Computed values

ZnO in R3m, (11-20) surface, 6.4 Å film by DFT-r2SCAN → ionization energy 6.16 eV [lab value: ZnO (P63mc): ionisation energy 7.82 eV (photoemission threshold)]
MgScRhPd, (110) surface slab, t ≈ 11 Å, outermost Mg atoms replaced with Ag by HISS → DOS within ~0.2 eV of EF 0.340 states/eV per atom
Hg3Zn5S4Se4 in Pm, neutral Hg-on-Zn antisite (site 4 of 5), 32-atom cell, from the pure elements by DFT-HSE06 (remark: doubtful: it includes the strain energy of another functional's geometry) → formation energy E_f 1.35 eV
Y₂CBr₂ in R3̄m, no. 166, 2D sheet, 2-layer by rVV10 → ionization energy 5.76 eV